Calculated properties

With r2SCAN, we obtain for Nb4Zr (space group C2/m, No. 12) a mean distance d_avg of the 14 nearest atoms from the Zr site of 3.120 Å.